Relaxed structures from a DFT study of Mo on Al's site near the interface of amorphous Al2O3 on monolayer MoS2

They can include metastable forms and reference structures, such as a clean host or a free molecule. Learned potentials proposed many of the starting structures, and made any amorphous part.

A periodic cell (Al59H8Mo17O94S32, charge +3), relaxed in r2SCAN+rVV10:
210
Lattice="12.6898 0 0 0 10.9897 0 0 0 19.6064" pbc="T T T"
S 0.323 1.696 1.538
S 3.537 1.684 1.465
S 6.704 1.683 1.463
S 9.869 1.685 1.478
S 1.934 4.44 1.48
S 5.118 4.431 1.46
S 8.287 4.433 1.466
S 11.459 4.435 1.466
S 0.355 7.184 1.456
S 3.541 7.174 1.465
S 6.703 7.18 1.473
S 9.862 7.188 1.469
S 1.963 9.918 1.491
S 5.123 9.92 1.474
S 8.284 9.923 1.473
S 11.427 9.928 1.487
Mo 1.948 0.778 3.027
Mo 5.121 0.767 3.023
Mo 8.28 0.766 3.029
Mo 3.531 3.518 3.022
Mo 6.701 3.514 3.023
Mo 9.873 3.525 3.03
Mo 1.945 6.273 3.022
Mo 5.12 6.256 3.026
Mo 8.284 6.261 3.026
Mo 11.458 6.271 3.014
Mo 0.339 9.007 3.02
Mo 3.548 8.997 3.032
Mo 6.706 9.009 3.037
Mo 9.863 9.014 3.043
Mo 11.443 0.762 3.051
Mo 0.348 3.537 3.054
S 1.936 9.913 4.543
S 0.353 1.689 4.598
S 3.54 1.682 4.565
S 6.699 1.684 4.585
S 9.859 1.694 4.588
S 5.117 4.423 4.582
S 8.283 4.43 4.588
S 1.949 4.451 4.585
S 11.45 4.465 4.575
S 0.354 7.181 4.578
S 3.537 7.167 4.589
S 6.701 7.173 4.592
S 9.872 7.177 4.582
S 5.12 9.93 4.591
S 8.282 9.931 4.6
S 11.457 9.92 4.598
H 2.106 10.567 6.497
H 8.537 6.752 6.695
H 9.152 1.661 7
H 3.129 2.357 7.006
O 2.201 2.6 7.225
O 11.376 3.463 7.311
O 2.344 10.837 7.407
O 4.775 1.95 7.73
O 11.542 6.54 7.69
O 8.642 6.765 7.662
O 10.696 9.128 7.682
O 12.429 0.603 7.818
O 3.726 4.626 7.816
O 9.521 1.566 7.886
O 0.94 8.761 7.938
Al 1.414 1.252 8.138
Al 11.905 4.85 8.111
O 1.008 5.374 8.063
O 3.279 7.601 8.062
Al 11.305 1.983 8.157
O 6.099 4.978 8.15
Al 10.217 7.593 8.235
Al 12.141 9.854 8.22
Al 0.472 7.084 8.292
Al 5.165 3.451 8.434
Al 1.962 3.939 8.438
Mo 4.362 6.238 8.395
O 5.942 7.385 8.412
O 4.617 9.916 8.438
Al 2.686 9.391 8.455
Al 5.229 0.599 8.722
Al 7.286 6.19 8.661
O 0.613 2.778 9.085
O 6.883 1.06 9.166
Al 8.612 1.391 9.416
Al 5.66 8.843 9.388
O 2.38 1.042 9.619
O 10.986 1.954 9.935
O 11.513 4.851 9.852
O 10.057 7.291 9.941
O 2.702 3.738 10.04
O 0.183 7.29 10.017
O 12.13 9.934 10.003
O 4.093 5.966 10.072
O 9.462 0.059 10.192
O 5.291 3.269 10.188
O 7.026 9.388 10.296
O 2.366 9.495 10.262
O 7.601 6.224 10.356
O 4.917 0.46 10.572
Al 1.605 2.35 10.619
O 8.086 2.59 10.639
Al 11.299 0.314 10.834
Al 11.706 3.354 10.759
Al 11.466 6.424 10.826
Al 6.312 1.852 10.944
O 4.797 8.51 10.857
Al 0.493 8.809 10.95
Al 3.155 0.198 10.958
Al 4.049 4.293 11.115
Al 8.361 10.165 11.179
O 0.271 0.933 11.37
Al 8.932 7.228 11.418
Al 5.775 9.935 11.738
O 0.511 3.284 11.771
Al 6.812 5.688 11.846
Al 3.32 8.41 11.827
O 7.11 0.248 11.998
O 9.211 8.891 11.98
O 2.693 1.684 12.091
Al 8.814 3.176 12.118
O 10.543 3.546 12.1
O 10.169 6.188 12.117
O 5.258 5.053 12.239
O 1.645 8.094 12.206
O 12.523 5.709 12.254
O 11.947 8.349 12.293
O 3.735 10.154 12.391
O 2.891 4.388 12.532
O 10.695 10.895 12.515
O 5.891 2.321 12.655
O 7.663 4.366 12.688
O 7.714 6.873 12.785
Al 0.771 1.582 12.933
Al 1.022 4.464 13.079
O 8.814 1.846 13.244
Al 10.924 4.97 13.166
Al 0.441 7.161 13.171
O 3.974 7.348 13.197
O 6.2 9.112 13.235
Al 10.624 9.192 13.183
Al 3.242 2.755 13.634
Al 10.327 1.11 13.736
Al 7.098 1.304 13.711
O 1.429 0.093 13.8
Al 6.07 3.861 13.779
Al 3.464 5.715 13.846
Al 3.15 10.835 13.902
O 1.625 5.93 14.018
O 12.007 1.619 14.069
O 1.5 2.897 14.089
Al 8.105 5.805 14.158
Al 4.956 8.398 14.239
O 12.196 4.392 14.337
O 9.604 4.83 14.358
O 4.308 3.973 14.475
O 3.823 1.303 14.59
O 9.454 8.686 14.57
O 12.113 7.147 14.692
O 6.544 5.325 14.798
O 11.728 9.747 14.812
O 6.871 2.668 14.874
Al 7.54 9.195 14.861
O 6.991 10.948 14.864
O 3.699 9.536 14.957
Al 0.268 10.954 15.105
O 9.816 0.465 15.246
Al 12.545 2.859 15.412
O 3.77 6.104 15.606
O 6.083 8.291 15.556
Al 12.674 5.655 15.743
O 8.43 6.614 15.781
Al 10.068 7.197 15.882
Al 12.565 8.379 15.992
Al 9.848 4.392 16.098
O 1.161 9.628 16.143
Al 10.034 9.859 16.115
O 10.776 2.873 16.239
O 0.486 1.316 16.253
Al 4.114 1.458 16.37
Al 4.26 4.494 16.357
O 0.634 4.138 16.517
O 10.959 5.722 16.454
Al 2.89 9.576 16.526
O 8.269 9.682 16.529
Al 7.021 5.546 16.627
O 0.989 6.984 16.627
Al 7.078 0.075 16.727
Al 9.849 1.444 16.723
Al 6.976 2.809 16.65
O 3.294 2.971 16.683
O 8.276 4.185 16.837
O 10.946 8.416 16.799
O 5.742 1.359 16.921
Al 2.72 6.695 16.934
O 5.818 4.146 17.013
O 3.011 0.245 17.171
O 8.163 1.502 17.18
Al 5.583 8.135 17.247
O 3.649 8.2 17.334
O 10.599 0.05 17.509
Al 1.99 3.789 17.549
Al 1.378 0.836 17.68
O 6.282 6.683 17.727
O 5.951 9.843 17.741
O 2.98 5.195 17.792
H 11.375 10.892 18.09
H 5.446 10.27 18.444
O 1.556 2.4 18.567
O 0.346 10.822 18.613
H 0.619 10.104 19.186
H 0.991 2.42 19.365

A periodic cell (Al59H8Mo17O94S32, charge +1, net moment 2 μB), relaxed in r2SCAN+rVV10:
210
Lattice="12.6898 0 0 0 10.9897 0 0 0 19.6064" pbc="T T T"
S 3.719 1.64 1.541
S 6.887 1.638 1.542
S 10.057 1.638 1.548
S 5.304 4.382 1.537
S 8.472 4.383 1.537
S 11.649 4.388 1.532
S 0.544 7.141 1.525
S 3.727 7.125 1.528
S 6.888 7.13 1.539
S 10.048 7.142 1.532
S 5.31 9.881 1.532
S 8.471 9.882 1.538
S 0.514 1.646 1.613
S 2.125 4.39 1.551
S 2.142 9.878 1.555
S 11.616 9.88 1.559
Mo 2.137 0.73 3.104
Mo 5.302 0.719 3.098
Mo 8.469 0.719 3.1
Mo 11.629 0.714 3.121
Mo 0.537 3.493 3.123
Mo 3.719 3.471 3.101
Mo 6.888 3.47 3.101
Mo 10.063 3.48 3.098
Mo 2.133 6.228 3.09
Mo 5.304 6.209 3.097
Mo 8.474 6.214 3.092
Mo 11.645 6.227 3.077
Mo 0.528 8.962 3.094
Mo 3.736 8.952 3.088
Mo 6.891 8.966 3.095
Mo 10.047 8.966 3.108
S 11.64 4.424 4.641
S 0.54 7.133 4.648
S 10.06 7.131 4.648
S 2.135 9.859 4.618
S 0.538 1.643 4.671
S 3.722 1.636 4.655
S 6.884 1.637 4.662
S 10.052 1.649 4.656
S 2.137 4.409 4.659
S 5.303 4.382 4.661
S 8.476 4.386 4.66
S 3.722 7.129 4.655
S 6.889 7.131 4.653
S 5.305 9.876 4.652
S 8.465 9.88 4.667
S 11.638 9.869 4.67
H 2.152 10.754 6.556
H 8.306 6.881 6.772
H 8.705 1.603 7.022
O 11.297 3.469 7.279
H 3.157 2.34 7.372
O 2.19 2.669 7.378
O 2.152 10.897 7.518
O 11.512 6.465 7.731
O 8.526 6.798 7.712
O 10.303 9.114 7.737
O 12.179 0.644 7.837
O 9.246 1.546 7.813
O 0.38 8.856 7.811
O 4.689 2.181 7.851
Al 10.995 1.986 8.039
O 6.693 4.567 8.046
O 3.884 4.943 8.05
O 0.981 5.324 8.043
O 5.263 10.171 7.968
O 2.445 7.65 8.147
Al 1.163 1.401 8.231
Al 11.941 4.754 8.198
Al 0.493 7.079 8.244
Al 10.135 7.485 8.235
Al 11.713 9.911 8.264
Al 5.241 3.737 8.422
Al 2.273 4.189 8.354
O 5.826 7.262 8.442
Al 1.961 9.368 8.415
Al 5.316 0.763 8.656
Al 7.186 6.057 8.663
Mo 3.969 6.804 8.949
Al 5.696 8.954 9.076
O 6.845 1.357 9.323
O 0.391 2.779 9.257
Al 8.642 1.567 9.531
O 2.196 1.162 9.647
O 10.591 1.974 9.798
O 11.502 4.717 9.922
O 10.024 7.157 9.947
O 2.688 3.868 10.05
O 0.104 7.285 9.991
O 1.865 9.697 10.145
O 11.846 9.931 10.06
O 4.291 8.53 10.151
O 9.246 0.054 10.259
O 5.298 3.591 10.256
O 6.788 9.422 10.327
O 4.725 0.424 10.412
O 7.5 6.237 10.408
Al 1.679 2.56 10.6
Al 11.773 3.063 10.709
O 3.606 6.264 10.707
Al 2.966 0.116 10.804
O 8.118 2.766 10.758
Al 11.451 6.291 10.78
Al 10.982 0.279 10.862
Al 6.356 2.222 10.903
Al 0.377 8.812 10.929
Al 3.983 4.509 11.152
Al 8.156 10.105 11.203
O 12.396 1.213 11.411
Al 8.892 7.128 11.385
Al 5.584 10.214 11.572
Al 3.368 8.019 11.672
O 0.579 3.316 11.826
Al 6.768 5.693 11.915
O 9.111 8.82 11.901
O 7.038 0.3 12.01
O 2.551 1.609 12.073
O 10.627 3.466 12.133
O 10.163 6.146 12.145
O 1.649 8.035 12.101
Al 8.889 3.226 12.239
O 3.612 10.038 12.169
O 12.53 5.713 12.287
O 5.223 5.093 12.443
O 11.957 8.392 12.369
O 5.858 2.355 12.64
O 2.904 4.299 12.607
O 10.531 10.808 12.596
O 7.654 4.374 12.761
Al 0.675 1.612 12.864
O 7.709 6.858 12.854
O 5.94 9.13 12.867
Al 1.046 4.465 13.12
Al 10.985 4.919 13.143
Al 10.492 9.1 13.079
Al 0.471 7.17 13.156
O 3.988 7.292 13.21
O 8.822 1.838 13.295
Al 3.213 2.693 13.614
O 1.328 0.031 13.667
Al 7.101 1.23 13.656
Al 3.068 10.758 13.697
Al 10.312 1.064 13.797
Al 6.062 3.818 13.809
Al 3.556 5.643 13.848
O 1.67 5.923 14.04
O 11.997 1.566 14.136
O 1.484 2.846 14.135
Al 4.984 8.456 14.088
Al 8.133 5.733 14.166
O 9.644 4.747 14.349
O 12.233 4.376 14.369
O 3.77 1.194 14.5
O 4.327 3.847 14.532
O 9.51 8.619 14.56
O 12.15 7.145 14.723
O 3.711 9.536 14.829
O 7.099 10.804 14.804
O 6.864 2.572 14.864
O 6.588 5.247 14.869
Al 7.739 9.081 14.993
O 11.721 9.775 15.011
Al 0.291 10.961 15.081
O 9.817 0.449 15.326
Al 12.618 2.824 15.42
O 6.151 8.268 15.393
O 3.834 6.008 15.61
Al 0.044 5.633 15.743
O 8.499 6.583 15.772
Al 10.159 7.147 15.868
Al 12.609 8.376 16.021
Al 9.908 4.34 16.091
O 1.238 9.595 16.079
Al 10.176 9.853 16.175
O 0.576 1.282 16.265
Al 4.139 1.378 16.267
O 10.833 2.836 16.299
Al 4.309 4.403 16.364
Al 2.954 9.537 16.414
O 0.689 4.109 16.538
O 11.013 5.668 16.456
Al 7.001 2.741 16.633
Al 7.07 5.472 16.635
O 1.042 6.955 16.647
O 8.377 9.632 16.595
Al 7.135 0.02 16.677
O 3.339 2.88 16.702
O 5.767 1.268 16.835
Al 9.882 1.426 16.786
O 8.327 4.121 16.823
Al 2.772 6.631 16.902
O 10.985 8.346 16.858
O 3.093 0.17 17.14
O 5.864 4.07 17.061
Al 5.613 8.082 17.097
O 8.177 1.451 17.209
O 3.715 8.157 17.218
O 10.651 0.048 17.597
Al 2.043 3.725 17.555
O 5.991 9.773 17.634
Al 1.476 0.775 17.67
O 6.326 6.668 17.655
O 3.029 5.137 17.792
H 11.452 10.903 18.144
H 5.416 10.219 18.267
O 1.634 2.334 18.585
O 0.457 10.747 18.606
H 0.74 10.098 19.251
H 1.09 2.333 19.397

A periodic cell (Al59H8Mo17O94S32, charge +1, net moment 2 μB), relaxed in r2SCAN+rVV10:
210
Lattice="12.6898 0 0 0 10.9897 0 0 0 19.6064" pbc="T T T"
S 3.611 1.643 1.502
S 6.777 1.642 1.5
S 9.947 1.641 1.506
S 2.014 4.394 1.514
S 5.192 4.39 1.498
S 8.361 4.392 1.495
S 11.539 4.393 1.49
S 0.438 7.142 1.487
S 3.618 7.131 1.501
S 6.776 7.137 1.507
S 9.939 7.147 1.496
S 2.039 9.878 1.522
S 5.198 9.88 1.508
S 8.359 9.882 1.504
S 11.508 9.882 1.517
S 0.405 1.648 1.572
Mo 11.537 6.23 3.04
Mo 2.027 0.733 3.066
Mo 5.193 0.726 3.061
Mo 8.359 0.724 3.059
Mo 11.522 0.716 3.078
Mo 0.426 3.494 3.082
Mo 3.609 3.474 3.063
Mo 6.778 3.475 3.058
Mo 9.953 3.486 3.055
Mo 2.023 6.229 3.057
Mo 5.195 6.213 3.065
Mo 8.363 6.219 3.056
Mo 0.419 8.965 3.054
Mo 3.623 8.955 3.065
Mo 6.782 8.968 3.068
Mo 9.941 8.97 3.072
S 0.428 1.647 4.63
S 3.613 1.64 4.613
S 6.777 1.645 4.621
S 9.945 1.655 4.611
S 2.022 4.405 4.621
S 5.196 4.381 4.622
S 8.366 4.389 4.618
S 11.528 4.426 4.6
S 0.43 7.137 4.611
S 3.61 7.128 4.627
S 6.781 7.132 4.624
S 9.953 7.134 4.612
S 2.015 9.868 4.585
S 5.196 9.886 4.625
S 8.36 9.888 4.631
S 11.534 9.875 4.631
H 1.975 10.652 6.583
H 8.406 6.818 6.779
H 8.833 1.419 6.946
H 3.178 2.302 7.266
O 2.194 2.561 7.276
O 11.347 3.495 7.284
O 2.224 10.89 7.491
O 3.597 4.807 7.563
O 11.579 6.551 7.727
O 8.579 6.778 7.732
O 10.496 9.152 7.741
O 12.284 0.652 7.837
O 9.32 1.538 7.765
O 4.676 1.994 7.779
O 0.684 8.879 7.888
Al 11.077 1.98 8.001
O 0.981 5.344 8.036
O 6.511 4.598 8.132
Al 1.282 1.317 8.242
Al 11.925 4.843 8.159
Al 10.202 7.544 8.249
Al 2.071 4.005 8.335
Al 0.631 7.118 8.3
Al 11.951 9.887 8.265
O 2.659 7.593 8.361
O 4.576 9.886 8.394
Mo 4.039 6.261 8.469
O 5.829 7.233 8.513
Al 2.423 9.385 8.489
Al 5.784 3.101 8.584
Al 5.128 0.573 8.684
Al 7.201 6.068 8.684
O 6.787 1.438 9.019
O 0.579 2.826 9.191
Al 5.577 8.767 9.35
Al 8.651 1.523 9.454
O 2.329 1.144 9.678
O 10.658 1.991 9.751
O 11.55 4.729 9.897
O 2.793 3.877 9.962
O 10.096 7.197 9.951
O 0.177 7.296 10.017
O 12.017 9.958 10.06
O 9.296 0.051 10.203
O 6.899 9.458 10.228
O 2.115 9.694 10.241
O 5.328 3.321 10.298
O 7.616 6.192 10.39
O 4.89 0.533 10.488
O 3.867 6.18 10.478
Al 1.794 2.583 10.599
O 8.03 2.584 10.738
Al 11.824 3.077 10.69
Al 11.06 0.276 10.815
Al 11.52 6.308 10.775
O 4.664 8.61 10.839
Al 3.115 0.175 10.942
Al 0.552 8.822 10.926
Al 6.232 1.879 11.04
Al 4.098 4.463 11.093
Al 8.223 10.106 11.18
O 12.448 1.264 11.364
Al 8.967 7.148 11.395
Al 3.467 7.574 11.591
Al 5.6 9.983 11.736
O 0.631 3.352 11.774
Al 6.863 5.633 11.875
O 9.187 8.843 11.907
O 7.021 0.264 11.991
O 2.602 1.702 12.077
O 10.615 3.456 12.087
O 10.242 6.17 12.135
O 1.793 7.903 12.075
Al 8.874 3.153 12.153
O 12.584 5.718 12.276
O 5.338 4.987 12.353
O 12.099 8.457 12.371
O 3.887 10.369 12.39
O 10.582 10.84 12.538
O 2.951 4.362 12.574
O 7.718 4.325 12.748
Al 0.717 1.646 12.838
O 5.813 2.29 12.751
O 7.774 6.817 12.818
Al 1.071 4.475 13.095
Al 10.986 4.905 13.126
Al 0.523 7.172 13.141
Al 10.611 9.143 13.127
O 4.076 7.163 13.241
O 6.225 9.073 13.155
O 8.804 1.815 13.265
Al 3.247 2.723 13.624
O 1.373 0.067 13.652
Al 10.323 1.087 13.741
Al 7.083 1.28 13.716
Al 6.07 3.841 13.805
Al 3.114 10.81 13.846
Al 3.513 5.602 13.964
O 12.013 1.584 14.091
O 1.502 2.88 14.108
O 1.667 5.892 14.103
Al 4.96 8.397 14.15
Al 8.15 5.721 14.164
O 12.236 4.374 14.339
O 9.668 4.768 14.35
O 9.482 8.636 14.529
O 3.738 1.268 14.627
O 4.311 3.917 14.557
O 12.194 7.162 14.685
O 6.586 5.275 14.848
Al 7.549 9.148 14.804
O 6.992 10.902 14.842
O 6.891 2.638 14.901
O 3.678 9.487 14.89
O 11.706 9.77 14.87
Al 0.266 10.979 15.025
O 9.806 0.465 15.26
Al 12.611 2.846 15.399
O 6.077 8.261 15.491
Al 0.066 5.657 15.704
O 3.799 6.03 15.709
O 8.49 6.554 15.785
Al 10.118 7.166 15.852
Al 12.589 8.39 15.983
Al 9.913 4.367 16.093
O 1.194 9.635 16.081
Al 10.074 9.838 16.074
O 0.548 1.291 16.228
O 10.83 2.846 16.273
Al 4.124 1.418 16.373
Al 4.307 4.438 16.441
O 11.026 5.705 16.427
O 0.688 4.129 16.518
Al 2.912 9.535 16.475
O 8.294 9.633 16.48
Al 7.079 5.507 16.637
Al 7.109 0.029 16.696
Al 9.876 1.425 16.735
Al 7.014 2.768 16.666
O 1.026 6.993 16.66
O 3.341 2.932 16.783
O 8.337 4.141 16.846
O 10.964 8.387 16.793
O 5.761 1.309 16.909
Al 2.738 6.658 16.998
O 5.877 4.106 17.082
O 3.051 0.184 17.182
O 8.184 1.454 17.2
Al 5.606 8.099 17.186
O 3.678 8.182 17.321
O 10.613 0.02 17.516
Al 2.003 3.756 17.59
Al 1.408 0.776 17.653
O 6.327 6.67 17.705
O 5.99 9.797 17.711
O 2.971 5.168 17.894
H 11.394 10.85 18.081
H 5.428 10.245 18.353
O 1.545 2.34 18.566
O 0.388 10.763 18.605
H 0.672 10.047 19.175
H 0.983 2.333 19.366

A periodic cell (Al59H8Mo17O94S32, net moment 3 μB), relaxed in r2SCAN+rVV10:
210
Lattice="12.6898 0 0 0 10.9897 0 0 0 19.6064" pbc="T T T"
S 3.757 1.667 1.544
S 6.926 1.667 1.548
S 5.342 4.407 1.544
S 8.511 4.411 1.545
S 11.685 4.416 1.541
S 3.765 7.147 1.533
S 0.58 7.167 1.533
S 6.927 7.155 1.546
S 10.085 7.168 1.542
S 5.35 9.907 1.532
S 8.509 9.91 1.546
S 0.55 1.671 1.628
S 10.093 1.668 1.556
S 2.161 4.414 1.554
S 2.174 9.905 1.561
S 11.649 9.904 1.571
Mo 5.338 0.743 3.097
Mo 8.505 0.748 3.104
Mo 11.655 0.735 3.128
Mo 2.18 0.756 3.108
Mo 0.574 3.525 3.127
Mo 3.753 3.496 3.102
Mo 6.926 3.499 3.104
Mo 10.098 3.508 3.104
Mo 5.343 6.233 3.1
Mo 8.51 6.239 3.097
Mo 2.168 6.251 3.092
Mo 11.682 6.254 3.084
Mo 0.558 8.985 3.1
Mo 3.778 8.975 3.086
Mo 6.927 8.992 3.096
Mo 10.08 8.991 3.114
S 11.678 4.452 4.641
S 2.176 9.883 4.615
S 5.343 9.902 4.646
S 0.574 1.667 4.668
S 3.763 1.662 4.653
S 6.92 1.664 4.661
S 10.086 1.678 4.66
S 2.177 4.435 4.658
S 5.339 4.407 4.66
S 8.512 4.413 4.662
S 0.579 7.156 4.651
S 3.76 7.156 4.651
S 6.927 7.159 4.654
S 10.095 7.157 4.652
S 8.499 9.908 4.667
S 11.672 9.893 4.673
H 2.136 10.749 6.544
H 8.286 6.877 6.761
H 8.684 1.554 7.005
O 11.27 3.463 7.291
H 3.13 2.336 7.355
O 2.169 2.667 7.383
O 2.126 10.894 7.51
O 11.494 6.462 7.739
O 8.505 6.795 7.704
O 12.157 0.637 7.844
O 9.215 1.527 7.806
O 0.361 8.849 7.818
O 10.277 9.114 7.76
O 4.67 2.176 7.865
Al 10.961 1.971 8.018
O 5.226 10.16 7.982
O 6.683 4.553 8.067
O 3.87 4.94 8.059
O 0.963 5.319 8.052
Al 1.142 1.394 8.223
Al 11.92 4.75 8.193
Al 0.475 7.073 8.239
Al 10.113 7.479 8.227
O 2.428 7.647 8.154
Al 11.695 9.906 8.261
Al 5.225 3.731 8.422
Al 2.258 4.187 8.351
O 5.809 7.253 8.446
Al 1.944 9.367 8.405
Al 5.293 0.755 8.656
Al 7.173 6.053 8.657
Mo 3.951 6.799 8.95
Al 5.68 8.943 9.078
O 6.825 1.339 9.327
O 0.377 2.77 9.263
Al 8.621 1.555 9.524
O 2.176 1.151 9.646
O 10.569 1.963 9.788
O 11.485 4.708 9.92
O 10.004 7.145 9.943
O 2.67 3.863 10.05
O 0.088 7.276 9.993
O 1.853 9.686 10.142
O 11.832 9.924 10.062
O 4.284 8.523 10.164
O 9.226 0.047 10.262
O 5.278 3.582 10.26
O 6.774 9.412 10.326
O 4.709 0.42 10.421
O 7.484 6.232 10.406
Al 1.663 2.553 10.594
Al 11.757 3.051 10.696
O 3.587 6.257 10.71
Al 2.948 0.108 10.803
O 8.097 2.752 10.755
Al 11.433 6.282 10.773
Al 10.962 0.271 10.856
Al 6.333 2.21 10.9
Al 0.361 8.804 10.924
Al 3.964 4.502 11.151
Al 8.139 10.095 11.205
O 12.371 1.207 11.411
Al 8.876 7.119 11.381
Al 5.565 10.199 11.569
Al 3.352 8.008 11.674
O 0.561 3.306 11.825
Al 6.751 5.682 11.91
O 9.096 8.81 11.901
O 7.02 0.283 12.016
O 2.534 1.605 12.071
O 10.608 3.457 12.126
O 10.147 6.138 12.143
O 1.632 8.027 12.102
Al 8.871 3.213 12.232
O 3.592 10.031 12.171
O 12.513 5.704 12.286
O 5.207 5.085 12.442
O 11.941 8.385 12.37
O 5.842 2.344 12.638
O 2.886 4.292 12.607
O 10.512 10.8 12.594
O 7.638 4.363 12.755
Al 0.655 1.607 12.859
O 7.693 6.846 12.851
O 5.918 9.113 12.864
Al 1.027 4.455 13.118
Al 10.968 4.907 13.138
Al 10.477 9.093 13.082
Al 0.452 7.161 13.155
O 3.968 7.283 13.215
O 8.805 1.827 13.292
Al 3.194 2.684 13.614
O 1.309 0.025 13.657
Al 7.084 1.219 13.656
Al 3.049 10.749 13.7
Al 10.295 1.055 13.796
Al 6.043 3.808 13.807
Al 3.536 5.634 13.851
O 1.65 5.914 14.038
O 11.978 1.56 14.132
O 1.466 2.837 14.134
Al 4.965 8.448 14.091
Al 8.117 5.721 14.162
O 9.627 4.735 14.345
O 12.215 4.365 14.367
O 3.749 1.188 14.5
O 4.308 3.838 14.531
O 9.49 8.609 14.556
O 12.13 7.133 14.721
O 3.7 9.533 14.832
O 7.08 10.793 14.805
O 6.848 2.564 14.859
O 6.571 5.238 14.861
Al 7.722 9.072 14.997
O 11.699 9.765 15.003
Al 0.279 10.942 15.076
O 9.798 0.441 15.325
Al 12.602 2.809 15.421
O 6.132 8.265 15.396
O 3.812 5.998 15.609
Al 0.026 5.618 15.744
O 8.482 6.572 15.766
Al 10.142 7.136 15.865
Al 12.592 8.361 16.022
O 1.228 9.568 16.038
Al 9.888 4.327 16.088
Al 10.16 9.845 16.175
O 0.558 1.263 16.26
Al 4.114 1.367 16.273
O 10.814 2.824 16.297
Al 4.28 4.393 16.37
Al 2.935 9.529 16.418
O 0.673 4.094 16.537
O 10.994 5.656 16.452
Al 6.979 2.727 16.631
Al 7.047 5.456 16.63
O 1.021 6.939 16.646
O 8.362 9.624 16.594
Al 7.111 0.009 16.682
O 3.314 2.869 16.702
O 5.747 1.259 16.827
Al 9.865 1.414 16.79
O 8.306 4.108 16.814
Al 2.752 6.621 16.906
O 10.967 8.335 16.852
O 5.843 4.056 17.049
O 3.062 0.163 17.131
Al 5.59 8.07 17.102
O 8.157 1.439 17.204
O 3.694 8.144 17.213
O 10.641 0.035 17.589
Al 2.02 3.711 17.572
O 6.3 6.651 17.642
O 5.969 9.758 17.635
Al 1.449 0.765 17.68
O 3.012 5.123 17.785
H 11.434 10.882 18.148
H 5.498 10.148 18.382
O 0.448 10.669 18.55
O 1.598 2.319 18.585
H 0.696 10.196 19.348
H 1.117 2.304 19.445
